Computed values

r2SCAN gives BaPtSn3 [Fmm2, No. 42] a B0 of 68 GPa.
SCAN predicts that the neutral O self-interstitial in RaAlO6I [P312, No. 149] (27-atom simulation cell) (remark: doubtful: the cell's symmetry or starting geometry may have kept it from a lower structure) has a net spin magnetisation per cell of 2 μB and a maximum site-projected spin moment of 1.305 μB.
PBEsol gives a (010)-oriented surface of LiSeAsS [Cm, No. 8] (film 10.6 angstroms in thickness) a surface energy of 0.23 J/m^2.
MS-B86bl predicts that H2CuSe2O6 [P21/c, No. 14] (remark: not the ground state) has a maximum site-projected spin moment of 0.681 μB.
rVV10 gives AlBiSe [P21/m] a min. optical phonon freq. at Γ (imag. as negative) of 44.93 cm^-1.
r2SCAN+SOC gives Sr2Ca2MgIn3 [R3m, No. 160] (remark: doubtful: it includes the strain energy of another functional's geometry) a ΔHf of -0.45 eV per atom.
r2SCAN+SOC predicts that a (110)-oriented surface of Nb5In [P4/mmm, No. 123] (film 9.6 angstroms in thickness) has a workfunction of 4.60 eV.
r2SCAN+D3(BJ) predicts that substitutional Si on the As site in Ba2CdAsBi [Cmc21, No. 36] (substitution level 1/6) has a theoretical widest band gap in the vicinity of the Fermi level of 0.321 eV and a theoretical ε(lowest unoccupied) − ε(highest occupied) of 0.000 eV.
PBEsol gives Ru5Co2 [R-3m] a min. optical phonon freq. at Γ (imag. as negative) of 71.39 cm^-1.
MS-B86bl gives a (001)-oriented surface of AuAg [Imma, No. 74] (film 10.1 angstroms in thickness) (remark: doubtful) a mean density of states in a window of roughly ±0.2 eV centred on EF of 0.256 states/eV per atom.
PBEsol predicts that the (110) surface of CaPtP [Pmc21] (3.8 Å film) has an ionization potential of 2.66 eV.
LDA gives Au2InSn [R3m] (remark: doubtful: it includes the strain energy of another functional's geometry) a ΔHf of -0.04 eV per atom.
r2SCAN predicts that Ti6PtGe2 [P-62m, No. 189] has a mean density of states in a window of roughly ±0.2 eV centred on EF of 0.859 states/eV per atom.
r2SCAN+rVV10 gives a (100)-oriented surface of Sr4PbSe5 [I4/m, No. 87] (film 9.8 angstroms in thickness) a surface energy of 0.63 J/m^2.
r2SCAN gives Nb6Mo5Ti [Immm, No. 71] a ΔHf of -0.11 eV per atom.
r2SCAN+rVV10+SOC gives a (10-10)-oriented surface of HfZr2C3 [P-3m1, No. 164] (film 11.4 angstroms in thickness) a mean density of states in a window of roughly ±0.2 eV centred on EF of 0.402 states/eV per atom.